First-principles data

Within r²SCAN+U, SrCoO2F (space group Imm2, No. 44) is found to have a volume per atom of 12.7 Å^3/atom. Within r2SCAN meta-GGA, Hf2TeBr2 (space group P63/mmc, No. 194) is found to have a shear modulus G of 16 GPa and a Young modulus of 40 GPa. Within r2SCAN meta-GGA, YSi2N3 (space group Ima2, No. 46) is found to have a volume per atom of 12.7 Å^3/atom. Within r²SCAN+rVV10, La3MoAs5 (space group P4212, No. 90) is found to have a crystal density of 6.31 g/cm^3, a decomposition energy (negative if stable) of 120 meV/atom, a cohesive energy per atom of 4.98 eV atom⁻¹ and an electronic density of states at the Fermi level N(E_F) of 0.11 per eV per atom. GaSnF7 (space group P-1, No. 2) was studied in r²SCAN+U+rVV10, where its calculated electronic band gap equals 3.99 eV. Ta2VN5 (space group C2/m, No. 12) was studied in r2SCAN meta-GGA, where its volume per atom equals 12.1 Å^3/atom. Within r²SCAN+rVV10, PdGeSb2S6 (space group C2, No. 5) is found to have a crystal density of 3.71 g/cm^3, a decomposition energy (negative if stable) of 112 meV/atom and a cohesive energy per atom of 3.52 eV atom⁻¹. Y3WN5 (space group P4/nmm, No. 129) was studied in r2SCAN meta-GGA, where its E_form equals -1.51 eV atom⁻¹. Mn2WO7 (space group P21/c, No. 14) was studied in r²SCAN+U+rVV10, where its crystal density equals 6.68 g/cm^3 and its decomposition energy (negative if stable) equals 39 meV/atom. The (11-1) surface of Rb6Co2O7 (space group P21/c, No. 14) was studied in r2SCAN meta-GGA, where its specific surface energy equals 0.37 J/m^2. BaInAlSi (space group P-1, No. 2) was studied in r2SCAN meta-GGA, where its crystal density equals 4.68 g/cm^3, its cohesive energy per atom equals 3.60 eV atom⁻¹ and its electronic density of states at the Fermi level N(E_F) equals 0.067 per eV per atom. Within r²SCAN+U, CsMo2Br6Cl (space group I41/amd, No. 141) is found to have a volume per atom of 31.3 Å^3/atom.